DFT results

Task: estimate the r2SCAN meta-GGA result for ZnSc6S4 [Cmcm, orthorhombic].
Answer: ΔE_f -1.63 eV per atom

Q: What does r2SCAN meta-GGA give for Mn3Fe2SiC [Cmcm]?
A: The ΔE_f is -0.15 eV per atom.

Task: estimate the r2SCAN+rVV10 result for C8H10I2 [C2/c, monoclinic].
Answer: ΔE_f 0.02 eV per atom

Task: estimate the r2SCAN meta-GGA result for AuInP2 [C2/m].
Answer: ΔE_f -0.18 eV per atom

In the lab, NiHg4 (Im-3m) shows a formation enthalpy of -2.4 kcal/mol.
Task: estimate the r2SCAN meta-GGA result for NiHg4 [Im-3m, cubic].
Answer: ΔE_f -0.01 eV per atom

Q: What does r2SCAN+U give for CrVO3 [P1, triclinic]?
A: The ΔE_f is -2.44 eV per atom.

Q: What does r2SCAN+U give for Ba3CuFe2O9 [C2/m, monoclinic]?
A: The ΔE_f is -1.92 eV per atom.

Q: What does r2SCAN+rVV10 give for FrGdCdTe3 [Cmcm, orthorhombic]?
A: The ΔE_f is -1.27 eV per atom.

Q: What does r2SCAN+rVV10 give for ordered CdTe0.5Se0.5 [R3m, rhombohedral]?
A: The ΔE_f is -0.60 eV per atom.

Q: What does r2SCAN+rVV10 give for AsP [C2/m, monoclinic]?
A: The ΔE_f is 0.06 eV per atom.

Q: What does r2SCAN+rVV10 give for CsRb2SrCl5 [Immm, orthorhombic]?
A: The ΔE_f is -2.46 eV per atom.

Q: What does r2SCAN meta-GGA give for MnFe2 [Cmcm, orthorhombic]?
A: The ΔE_f is 0.16 eV per atom.

Q: What does r2SCAN meta-GGA give for Ba2Ni4CuSi4 [C2/m]?
A: The ΔE_f is -0.50 eV per atom.

Q: What does r2SCAN meta-GGA give for Na2LiMnAs2 [Ibam]?
A: The ΔE_f is -0.65 eV per atom.

Q: What does r2SCAN+rVV10 give for SrAgScTe3 [Cmcm]?
A: The ΔE_f is -1.28 eV per atom.

Task: estimate the r2SCAN+U result for Tl3Mo10O30 [C2/m, monoclinic].
Answer: ΔE_f -1.85 eV per atom